Compound	Symmetry	Functional	Remark	ΔHf [eV per atom]
RuNiCo4	C2/m	LDA	doubtful: it includes the strain energy of another functional's geometry	0.46